DFT results

With r²SCAN+rVV10, we obtain for monoclinic (P21/c) HfO2 with Ti on 6.25% of the cation sites (clamped to the polar phase's (111) plane at -2% biaxial strain, in its own lowest orientation, one quasi-random Hf30Ti2O64 cell) (remark: not checked against measurements; the monoclinic phase is strongly distorted) a pseudocubic lattice parameter, shortest axis of 5.003 Å, a middle pseudocubic lattice parameter of 5.124 Å and a longest pseudocubic lattice parameter of 5.332 Å. With r²SCAN+rVV10, we obtain for a shorted capacitor of wurtzite Al0.67Sc0.33N (0001) between Pt(111) electrodes (12 cation planes thick, ordered alloy with zigzag chains of the rarer cation, fcc Pt strained to fit the film, abrupt single-domain model, at the interface that the polarization points toward) (remark: not checked against measurements) an areal density of Al(film)–Pt(electrode) contacts of 7.2 per nm², a min. contact length (film Al to electrode Pt) of 2.54 Å, an average contact length d_avg from aluminum in the film to platinum in the electrode of 2.54 Å, an areal density of Sc(film)–Pt(electrode) contacts of 14.5 per nm², a min. contact length (film Sc to electrode Pt) of 2.69 Å and an average contact length d_avg from scandium in the film to platinum in the electrode of 3.14 Å. With r2SCAN, we obtain for a Ga atom (neighbours O at 1.81, 1.84, 1.86 and 1.86 Å; nearest metal Zn at 3.12 Å; 4.67 Å from the defect) at an O vacancy (charge +1; the missing O was bonded to 2 Ga and 1 Zn; nearest metals Zn at 1.6 Å, Ga at 1.7 Å, Ga at 3.1 Å, Ga at 3.3 Å and Ga at 3.3 Å) in amorphous ternary oxide containing gallium and zinc in a mole ratio of 2 to 1 (remark: not checked against measurements; a learned potential made the glass; this method's Ga and In couplings were 30 to 70% too small in two measured radicals; the isotropic part lacks core polarization; this form is never the stable one in HSE06) an a_iso for ⁶⁹Ga of 48.5 MHz, a ⁶⁹Ga principal hyperfine coupling (smallest in magnitude) of 46.8 MHz, a principal ⁶⁹Ga HFCC (middle in magnitude) of 47.2 MHz and a largest-magnitude ⁶⁹Ga A-tensor principal component of 51.5 MHz. Calculations on wurtzite AlN with hafnium substituted on 6.25% of cation sites and a compensating cation-vacancy concentration of 2.08% of cation sites ((0001) film at -3% biaxial strain, one quasi-random Al44Hf3N48 cell) with PBEsol (remark: not checked against measurements) yield a vL along c at constant D of 9.95 km/s.